Relaxed structures from a DFT study of Al(CH3CH(CH2)CH3)2(iPr-amd) adsorbed on Al-terminated NiAl(100)

They can include metastable forms and reference structures, such as a clean host or a free molecule. Learned potentials proposed many of the starting structures, and made any amorphous part.

A slab (Al73C16H35N2Ni54), relaxed in rev-vdW-DF2 with the first 72 atoms held:
180
Lattice="12.2214 0 0 0 12.2214 0 0 0 30" pbc="T T F"
Al 2.037 0 6
Al 6.111 0 6
Al 10.184 0 6
Al 0 2.037 6
Al 4.074 2.037 6
Al 8.148 2.037 6
Al 2.037 4.074 6
Al 6.111 4.074 6
Al 10.184 4.074 6
Al 0 6.111 6
Al 4.074 6.111 6
Al 8.148 6.111 6
Al 2.037 8.148 6
Al 6.111 8.148 6
Al 10.184 8.148 6
Al 0 10.184 6
Al 4.074 10.184 6
Al 8.148 10.184 6
Ni 0 0 7.44
Ni 4.074 0 7.44
Ni 8.148 0 7.44
Ni 2.037 2.037 7.44
Ni 6.111 2.037 7.44
Ni 10.184 2.037 7.44
Ni 0 4.074 7.44
Ni 4.074 4.074 7.44
Ni 8.148 4.074 7.44
Ni 2.037 6.111 7.44
Ni 6.111 6.111 7.44
Ni 10.184 6.111 7.44
Ni 0 8.148 7.44
Ni 4.074 8.148 7.44
Ni 8.148 8.148 7.44
Ni 2.037 10.184 7.44
Ni 6.111 10.184 7.44
Ni 10.184 10.184 7.44
Al 2.037 0 8.881
Al 6.111 0 8.881
Al 10.184 0 8.881
Al 0 2.037 8.881
Al 4.074 2.037 8.881
Al 8.148 2.037 8.881
Al 2.037 4.074 8.881
Al 6.111 4.074 8.881
Al 10.184 4.074 8.881
Al 0 6.111 8.881
Al 4.074 6.111 8.881
Al 8.148 6.111 8.881
Al 2.037 8.148 8.881
Al 6.111 8.148 8.881
Al 10.184 8.148 8.881
Al 0 10.184 8.881
Al 4.074 10.184 8.881
Al 8.148 10.184 8.881
Ni 0 0 10.321
Ni 4.074 0 10.321
Ni 8.148 0 10.321
Ni 2.037 2.037 10.321
Ni 6.111 2.037 10.321
Ni 10.184 2.037 10.321
Ni 0 4.074 10.321
Ni 4.074 4.074 10.321
Ni 8.148 4.074 10.321
Ni 2.037 6.111 10.321
Ni 6.111 6.111 10.321
Ni 10.184 6.111 10.321
Ni 0 8.148 10.321
Ni 4.074 8.148 10.321
Ni 8.148 8.148 10.321
Ni 2.037 10.184 10.321
Ni 6.111 10.184 10.321
Ni 10.184 10.184 10.321
Al 0.011 6.098 11.75
Al 4.058 6.107 11.743
Al 6.107 0.017 11.815
Al 10.195 0.002 11.811
Al 4.104 2.013 11.797
Al 8.15 2.035 11.791
Al 12.197 2.015 11.804
Al 6.106 4.041 11.773
Al 10.186 4.041 11.766
Al 2.029 4.085 11.75
Al 8.149 6.116 11.762
Al 2.041 8.148 11.766
Al 6.108 8.172 11.767
Al 10.182 8.164 11.769
Al 4.086 10.205 11.776
Al 8.15 10.19 11.787
Al 12.209 10.207 11.774
Al 2.038 12.219 11.807
Ni 2.047 2.073 13.128
Ni 0.039 4.108 13.243
Ni 4.032 4.103 13.188
Ni 6.076 6.111 13.152
Ni 10.212 6.1 13.189
Ni 0.015 8.105 13.156
Ni 4.054 8.085 13.206
Ni 8.15 8.152 13.228
Ni 2.03 10.191 13.248
Ni 8.119 4.109 13.257
Ni 2.043 6.09 13.271
Ni 6.15 10.247 13.323
Ni 10.152 10.225 13.344
Ni 8.157 12.195 13.277
Ni 10.219 1.935 13.422
Ni 6.092 1.994 13.433
Ni 4.177 0.012 13.458
Ni 12.13 12.205 13.456
Al 10.206 4.085 14.51
Al 0.007 10.085 14.539
Al 4.072 10.105 14.519
Al 2.043 0.047 14.613
Al 0.086 2.083 14.646
Al 8.159 2.081 14.562
Al 6.053 4.133 14.583
Al 0.001 6.143 14.639
Al 8.131 6.139 14.606
Al 2.028 8.13 14.636
Al 6.096 8.109 14.569
Al 10.205 8.095 14.589
Al 4.002 2.111 14.651
Al 2.042 4.056 14.676
Al 4.086 6.108 14.653
Al 8.145 10.095 14.704
Al 6.257 12.192 14.861
Al 10.045 12.174 14.88
H 8.04 3.413 16.407
C 8.136 10.841 16.63
H 12.169 10.636 16.835
H 4.084 10.651 16.793
N 6.902 11.816 16.764
N 9.371 11.82 16.781
H 4.514 0.852 17.109
H 9.94 4.925 17.076
H 5.367 9.433 17.091
H 10.887 9.426 17.144
H 11.862 0.777 17.208
C 7.933 2.873 17.368
H 10.672 3.347 17.468
H 7.253 9.082 17.52
H 8.999 9.074 17.529
C 4.883 10.331 17.495
C 11.372 10.326 17.541
Al 8.121 0.884 17.642
H 6.843 2.968 17.566
C 8.128 9.728 17.672
C 5.839 11.487 17.793
C 10.417 11.487 17.827
C 10.074 4.176 17.879
C 5.003 0.523 18.041
H 7.67 5.583 17.982
C 11.26 0.513 18.095
H 5.597 1.362 18.431
H 10.653 1.388 18.366
C 8.715 3.719 18.411
H 4.359 10.044 18.422
H 11.894 10.047 18.471
H 10.673 4.663 18.666
H 8.123 10.061 18.724
H 6.362 11.233 18.727
H 4.205 0.314 18.769
C 7.893 4.938 18.85
H 9.883 11.233 18.754
H 11.959 0.325 18.925
H 8.901 3.105 19.306
H 6.934 4.634 19.298
H 8.441 5.541 19.592
C 8.204 0.623 19.655
H 9.251 0.878 19.908
H 8.132 11.771 19.913
H 6.747 2.213 20.099
C 7.289 1.41 20.637
H 5.624 12.194 20.55
C 6.241 0.501 21.289
H 8.855 2.781 21.344
C 8.102 2.087 21.749
H 5.564 1.075 21.941
H 6.741 11.961 21.91
H 8.636 1.327 22.343
H 7.453 2.658 22.432

A slab (Al73C16H35N2Ni54), relaxed in rev-vdW-DF2 with the first 72 atoms held:
180
Lattice="12.2214 0 0 0 12.2214 0 0 0 30" pbc="T T F"
Al 2.037 0 6
Al 6.111 0 6
Al 10.184 0 6
Al 0 2.037 6
Al 4.074 2.037 6
Al 8.148 2.037 6
Al 2.037 4.074 6
Al 6.111 4.074 6
Al 10.184 4.074 6
Al 0 6.111 6
Al 4.074 6.111 6
Al 8.148 6.111 6
Al 2.037 8.148 6
Al 6.111 8.148 6
Al 10.184 8.148 6
Al 0 10.184 6
Al 4.074 10.184 6
Al 8.148 10.184 6
Ni 0 0 7.44
Ni 4.074 0 7.44
Ni 8.148 0 7.44
Ni 2.037 2.037 7.44
Ni 6.111 2.037 7.44
Ni 10.184 2.037 7.44
Ni 0 4.074 7.44
Ni 4.074 4.074 7.44
Ni 8.148 4.074 7.44
Ni 2.037 6.111 7.44
Ni 6.111 6.111 7.44
Ni 10.184 6.111 7.44
Ni 0 8.148 7.44
Ni 4.074 8.148 7.44
Ni 8.148 8.148 7.44
Ni 2.037 10.184 7.44
Ni 6.111 10.184 7.44
Ni 10.184 10.184 7.44
Al 2.037 0 8.881
Al 6.111 0 8.881
Al 10.184 0 8.881
Al 0 2.037 8.881
Al 4.074 2.037 8.881
Al 8.148 2.037 8.881
Al 2.037 4.074 8.881
Al 6.111 4.074 8.881
Al 10.184 4.074 8.881
Al 0 6.111 8.881
Al 4.074 6.111 8.881
Al 8.148 6.111 8.881
Al 2.037 8.148 8.881
Al 6.111 8.148 8.881
Al 10.184 8.148 8.881
Al 0 10.184 8.881
Al 4.074 10.184 8.881
Al 8.148 10.184 8.881
Ni 0 0 10.321
Ni 4.074 0 10.321
Ni 8.148 0 10.321
Ni 2.037 2.037 10.321
Ni 6.111 2.037 10.321
Ni 10.184 2.037 10.321
Ni 0 4.074 10.321
Ni 4.074 4.074 10.321
Ni 8.148 4.074 10.321
Ni 2.037 6.111 10.321
Ni 6.111 6.111 10.321
Ni 10.184 6.111 10.321
Ni 0 8.148 10.321
Ni 4.074 8.148 10.321
Ni 8.148 8.148 10.321
Ni 2.037 10.184 10.321
Ni 6.111 10.184 10.321
Ni 10.184 10.184 10.321
Al 12.215 2.018 11.745
Al 6.108 0.001 11.808
Al 10.196 0.004 11.75
Al 4.096 2.05 11.777
Al 8.126 2.059 11.798
Al 2.063 4.073 11.769
Al 6.121 4.067 11.812
Al 10.152 4.072 11.776
Al 0.008 6.11 11.759
Al 4.075 6.111 11.788
Al 8.144 6.112 11.778
Al 2.055 8.145 11.772
Al 6.118 8.158 11.811
Al 10.154 8.153 11.77
Al 4.095 10.173 11.778
Al 8.123 10.162 11.8
Al 12.215 10.193 11.751
Al 2.036 12.219 11.768
Ni 8.184 0 13.138
Ni 0.003 4.032 13.149
Ni 4.078 0.004 13.249
Ni 1.984 2.015 13.188
Ni 10.218 2.005 13.213
Ni 2.04 6.105 13.249
Ni 10.216 6.12 13.242
Ni 12.213 8.167 13.193
Ni 1.985 10.197 13.186
Ni 10.212 10.229 13.198
Ni 4.136 4.113 13.337
Ni 6.078 6.117 13.267
Ni 4.127 8.115 13.336
Ni 12.199 12.219 13.284
Ni 8.096 4.04 13.401
Ni 8.075 8.179 13.41
Ni 6.116 2.14 13.465
Ni 6.111 10.088 13.464
Al 3.99 2.037 14.531
Al 8.187 6.108 14.52
Al 3.986 10.193 14.534
Al 6.157 0.003 14.612
Al 8.216 1.97 14.649
Al 0.008 2.05 14.649
Al 1.996 4.049 14.579
Al 10.234 4.043 14.58
Al 0.012 6.083 14.592
Al 1.997 8.164 14.579
Al 10.208 8.196 14.555
Al 2.019 12.217 14.637
Al 10.165 -0.001 14.672
Al 3.994 6.11 14.711
Al 0.004 10.172 14.651
Al 8.212 10.258 14.657
Al 6.097 4.23 14.87
Al 6.079 8.006 14.877
H 9.446 5.968 16.469
C 4.752 6.111 16.633
H 4.565 2.081 16.79
N 5.75 4.893 16.775
N 5.71 7.354 16.78
H 4.527 10.159 16.83
H 3.352 3.354 17.136
H 9.025 7.552 17.09
H 3.311 8.872 17.114
H 6.881 2.33 17.162
H 6.926 9.789 17.215
C 8.976 6.471 17.341
H 11.797 6.645 17.447
C 4.261 2.868 17.511
H 2.983 5.227 17.509
H 2.987 6.972 17.535
C 4.206 9.355 17.526
C 3.635 6.096 17.672
Al 7.014 6.162 17.688
C 5.423 3.821 17.798
H 10.7 4.298 17.761
C 5.362 8.398 17.821
C 6.676 2.975 18.033
C 6.61 9.233 18.114
H 7.574 3.583 18.21
H 11.067 8.063 18.234
C 11.255 6.984 18.349
H 3.998 2.33 18.436
C 9.949 6.198 18.523
H 7.462 8.627 18.455
H 3.914 9.871 18.455
H 5.177 4.333 18.739
C 10.256 4.709 18.685
H 3.963 6.08 18.725
H 5.094 7.852 18.738
H 6.534 2.32 18.906
H 9.357 4.119 18.915
H 6.395 9.973 18.9
H 11.924 6.84 19.214
H 10.977 4.544 19.502
H 9.478 6.551 19.454
C 6.718 6.005 19.69
H 7.158 5.01 19.903
H 5.646 5.869 19.921
H 7.997 7.705 20.273
C 7.292 6.995 20.746
H 5.608 8.41 20.667
H 8.893 5.655 21.412
C 6.188 7.833 21.401
C 8.071 6.251 21.838
H 5.484 7.177 21.94
H 6.608 8.546 22.128
H 7.402 5.559 22.376
H 8.502 6.948 22.574

A slab (Al73C16H35N2Ni54), relaxed in rev-vdW-DF2 with the first 72 atoms held:
180
Lattice="12.2214 0 0 0 12.2214 0 0 0 30" pbc="T T F"
Al 2.037 0 6
Al 6.111 0 6
Al 10.184 0 6
Al 0 2.037 6
Al 4.074 2.037 6
Al 8.148 2.037 6
Al 2.037 4.074 6
Al 6.111 4.074 6
Al 10.184 4.074 6
Al 0 6.111 6
Al 4.074 6.111 6
Al 8.148 6.111 6
Al 2.037 8.148 6
Al 6.111 8.148 6
Al 10.184 8.148 6
Al 0 10.184 6
Al 4.074 10.184 6
Al 8.148 10.184 6
Ni 0 0 7.44
Ni 4.074 0 7.44
Ni 8.148 0 7.44
Ni 2.037 2.037 7.44
Ni 6.111 2.037 7.44
Ni 10.184 2.037 7.44
Ni 0 4.074 7.44
Ni 4.074 4.074 7.44
Ni 8.148 4.074 7.44
Ni 2.037 6.111 7.44
Ni 6.111 6.111 7.44
Ni 10.184 6.111 7.44
Ni 0 8.148 7.44
Ni 4.074 8.148 7.44
Ni 8.148 8.148 7.44
Ni 2.037 10.184 7.44
Ni 6.111 10.184 7.44
Ni 10.184 10.184 7.44
Al 2.037 0 8.881
Al 6.111 0 8.881
Al 10.184 0 8.881
Al 0 2.037 8.881
Al 4.074 2.037 8.881
Al 8.148 2.037 8.881
Al 2.037 4.074 8.881
Al 6.111 4.074 8.881
Al 10.184 4.074 8.881
Al 0 6.111 8.881
Al 4.074 6.111 8.881
Al 8.148 6.111 8.881
Al 2.037 8.148 8.881
Al 6.111 8.148 8.881
Al 10.184 8.148 8.881
Al 0 10.184 8.881
Al 4.074 10.184 8.881
Al 8.148 10.184 8.881
Ni 0 0 10.321
Ni 4.074 0 10.321
Ni 8.148 0 10.321
Ni 2.037 2.037 10.321
Ni 6.111 2.037 10.321
Ni 10.184 2.037 10.321
Ni 0 4.074 10.321
Ni 4.074 4.074 10.321
Ni 8.148 4.074 10.321
Ni 2.037 6.111 10.321
Ni 6.111 6.111 10.321
Ni 10.184 6.111 10.321
Ni 0 8.148 10.321
Ni 4.074 8.148 10.321
Ni 8.148 8.148 10.321
Ni 2.037 10.184 10.321
Ni 6.111 10.184 10.321
Ni 10.184 10.184 10.321
Al 0.006 2.038 11.748
Al 2.043 0.018 11.765
Al 6.104 0.005 11.787
Al 4.09 2.031 11.795
Al 8.128 2.02 11.78
Al 2.045 4.088 11.774
Al 6.113 4.068 11.812
Al 10.193 4.084 11.75
Al 0.013 6.103 11.76
Al 4.088 6.104 11.774
Al 8.137 6.112 11.774
Al 2.051 8.144 11.757
Al 6.118 8.131 11.783
Al 10.159 8.15 11.768
Al 4.068 10.181 11.79
Al 8.145 10.18 11.782
Al 12.199 10.203 11.766
Al 10.174 12.22 11.773
Ni 12.2 8.132 13.133
Ni 1.994 2.068 13.199
Ni 10.221 2.063 13.155
Ni 8.203 4.045 13.207
Ni -0.001 4.08 13.217
Ni 10.238 6.084 13.249
Ni 2.015 10.21 13.168
Ni 6.088 10.167 13.195
Ni 12.207 0.042 13.283
Ni 4.062 4.091 13.272
Ni 2.033 6.127 13.294
Ni 4.12 8.117 13.259
Ni 8.111 8.16 13.298
Ni 10.162 10.212 13.282
Ni 4.126 12.178 13.337
Ni 8.101 12.186 13.27
Ni 6.122 1.94 13.407
Ni 6.09 6.195 13.419
Al 8.194 6.079 14.528
Al 1.974 8.222 14.544
Al 2.04 0.018 14.567
Al 10.164 0.057 14.603
Al 4.017 2.049 14.584
Al 8.223 2.026 14.611
Al 12.209 2.069 14.648
Al 10.211 4.049 14.643
Al 2.006 4.058 14.643
Al 6.153 4.053 14.601
Al 4.036 6.1 14.616
Al 10.219 8.146 14.577
Al 12.214 10.169 14.597
Al 0.012 6.137 14.65
Al 3.98 10.145 14.715
Al 8.156 10.175 14.673
Al 6.177 8.283 14.817
Al 6.118 12.1 14.787
H 4.782 6.557 16.465
H 2.995 6.927 16.516
N 6.384 11.429 16.519
C 7.259 10.248 16.552
H 7.995 6.365 16.772
N 6.428 8.902 16.78
H 4.738 1.461 17.05
C 3.952 7.002 17.079
Al 4.427 9.047 17.092
H 1.911 11.243 17.214
H 9.026 11.281 17.183
H 9.053 7.685 17.337
H 7.108 1.81 17.357
H 3.947 12.114 17.371
H 4.174 4.191 17.494
H 9.1 9.562 17.549
C 8.424 10.425 17.534
C 8.158 7.1 17.588
C 4.718 0.586 17.729
H 6.091 7.169 17.85
C 6.891 7.921 17.843
C 6.098 12.15 17.781
H 1.896 5.238 17.904
C 7.116 1.029 18.138
H 5.655 4.985 18.08
H 1.704 8.912 18.076
H 0.417 11.015 18.148
H 8.144 0.664 18.236
C 1.517 11.031 18.223
C 4.585 4.83 18.296
C 3.812 6.152 18.371
H 8.385 6.494 18.48
H 8.124 10.647 18.569
H 6.083 11.408 18.601
H 4.425 0.966 18.721
C 2.339 5.878 18.687
H 1.752 6.806 18.732
C 2.06 9.708 18.764
C 3.605 9.689 18.809
H 1.803 11.872 18.877
H 6.831 1.512 19.087
H 4.51 4.271 19.243
H 4.233 6.735 19.214
H 3.974 10.654 19.193
C 6.921 8.485 19.28
H 6.204 9.306 19.416
H 7.917 8.844 19.569
H 3.922 8.934 19.555
H 2.23 5.356 19.651
H 6.646 7.683 19.982
H 0.348 9.408 20.101
C 1.45 9.423 20.142
H 1.79 8.454 20.537
H 1.752 10.202 20.86

A slab (Al73C16H35N2Ni54), relaxed in rev-vdW-DF2 with the first 72 atoms held:
180
Lattice="12.2214 0 0 0 12.2214 0 0 0 30" pbc="T T F"
Al 2.037 0 6
Al 6.111 0 6
Al 10.184 0 6
Al 0 2.037 6
Al 4.074 2.037 6
Al 8.148 2.037 6
Al 2.037 4.074 6
Al 6.111 4.074 6
Al 10.184 4.074 6
Al 0 6.111 6
Al 4.074 6.111 6
Al 8.148 6.111 6
Al 2.037 8.148 6
Al 6.111 8.148 6
Al 10.184 8.148 6
Al 0 10.184 6
Al 4.074 10.184 6
Al 8.148 10.184 6
Ni 0 0 7.44
Ni 4.074 0 7.44
Ni 8.148 0 7.44
Ni 2.037 2.037 7.44
Ni 6.111 2.037 7.44
Ni 10.184 2.037 7.44
Ni 0 4.074 7.44
Ni 4.074 4.074 7.44
Ni 8.148 4.074 7.44
Ni 2.037 6.111 7.44
Ni 6.111 6.111 7.44
Ni 10.184 6.111 7.44
Ni 0 8.148 7.44
Ni 4.074 8.148 7.44
Ni 8.148 8.148 7.44
Ni 2.037 10.184 7.44
Ni 6.111 10.184 7.44
Ni 10.184 10.184 7.44
Al 2.037 0 8.881
Al 6.111 0 8.881
Al 10.184 0 8.881
Al 0 2.037 8.881
Al 4.074 2.037 8.881
Al 8.148 2.037 8.881
Al 2.037 4.074 8.881
Al 6.111 4.074 8.881
Al 10.184 4.074 8.881
Al 0 6.111 8.881
Al 4.074 6.111 8.881
Al 8.148 6.111 8.881
Al 2.037 8.148 8.881
Al 6.111 8.148 8.881
Al 10.184 8.148 8.881
Al 0 10.184 8.881
Al 4.074 10.184 8.881
Al 8.148 10.184 8.881
Ni 0 0 10.321
Ni 4.074 0 10.321
Ni 8.148 0 10.321
Ni 2.037 2.037 10.321
Ni 6.111 2.037 10.321
Ni 10.184 2.037 10.321
Ni 0 4.074 10.321
Ni 4.074 4.074 10.321
Ni 8.148 4.074 10.321
Ni 2.037 6.111 10.321
Ni 6.111 6.111 10.321
Ni 10.184 6.111 10.321
Ni 0 8.148 10.321
Ni 4.074 8.148 10.321
Ni 8.148 8.148 10.321
Ni 2.037 10.184 10.321
Ni 6.111 10.184 10.321
Ni 10.184 10.184 10.321
Al 8.139 6.101 11.738
Al 6.107 8.146 11.742
Al 6.134 0.01 11.804
Al 10.16 0.014 11.785
Al 4.075 2.03 11.803
Al 8.155 2.014 11.82
Al 12.192 2.078 11.768
Al 10.2 4.042 11.802
Al 2.029 4.08 11.768
Al 6.11 4.065 11.771
Al 0.003 6.104 11.784
Al 4.076 6.106 11.755
Al 2.028 8.145 11.786
Al 10.182 8.154 11.754
Al 0.005 10.182 11.76
Al 4.063 10.201 11.773
Al 8.153 10.206 11.77
Al 2.067 12.204 11.758
Ni 0.024 0.039 13.078
Ni 10.145 6.106 13.15
Ni 1.983 2.009 13.167
Ni 4.075 4.081 13.239
Ni 8.144 4.097 13.203
Ni 6.146 6.134 13.23
Ni 8.105 8.106 13.186
Ni 4.092 8.158 13.164
Ni 6.103 10.159 13.186
Ni 10.205 10.194 13.243
Ni 6.061 2.045 13.31
Ni 2.044 6.089 13.27
Ni 12.203 8.188 13.264
Ni 2.021 10.18 13.311
Ni 4.06 12.219 13.317
Ni 10.243 1.99 13.437
Ni 0.037 4.063 13.401
Ni 8.273 12.217 13.469
Al 4.118 6.156 14.55
Al 8.123 2.1 14.625
Al 2.121 4.055 14.625
Al 6.101 4.102 14.613
Al 10.163 4.126 14.648
Al 8.162 6.108 14.647
Al 12.163 6.165 14.589
Al 2.067 8.127 14.64
Al 10.136 8.118 14.556
Al 6.099 8.16 14.639
Al 4.093 10.146 14.635
Al 8.138 10.105 14.553
Al -0.001 10.2 14.637
Al 1.972 12.21 14.629
Al 6.124 12.184 14.614
Al 0.079 2.032 14.734
Al 4.003 2.026 14.721
Al 10.421 12.134 14.707
N 11.741 11.393 16.192
H 2.056 5.257 16.307
C 0.797 0.013 16.423
N 0.564 1.511 16.622
H 9.969 1.462 16.766
Al 2.458 2.407 16.891
H 11.352 8.656 17.05
H 9.272 9.839 16.952
C 1.891 4.44 17.055
H 9.144 11.611 17.105
H 0.795 4.46 17.17
H 1.94 10.559 17.166
H 4.753 0.481 17.364
H 5.889 2.709 17.357
H 11.805 3.163 17.363
H 4.133 6.194 17.369
C 9.641 10.717 17.509
C 11.172 10.79 17.472
C 1.693 11.585 17.478
H 2.65 12.114 17.535
C 11.861 2.111 17.688
C 10.402 1.658 17.757
H 4.59 4.529 17.795
C 11.697 9.387 17.802
H 1.818 7.091 17.909
H 0.568 9.324 17.854
H 6.952 1.426 17.969
C 4.01 5.401 18.131
C 6.026 1.988 18.18
H 9.811 2.48 18.193
C 4.824 1.054 18.316
C 2.531 5.076 18.326
H 11.484 11.462 18.285
H 10.261 0.783 18.399
C 3.515 1.847 18.542
H 1.281 11.544 18.503
H 9.304 10.595 18.551
C 1.757 6.342 18.717
H 11.293 9.064 18.775
H 0.692 6.125 18.894
C 0.2 2.107 19.113
H 6.178 2.563 19.111
H 3.756 2.749 19.131
H 4.461 5.776 19.063
H 2.846 1.254 19.187
H 1.165 2.62 19.199
H 2.441 4.361 19.162
H 6 11.683 19.25
C 5.074 0.033 19.431
H 0.324 1.084 19.498
H 4.243 11.536 19.508
H 2.175 6.794 19.631
H 11.713 2.628 19.775
H 5.171 0.54 20.406
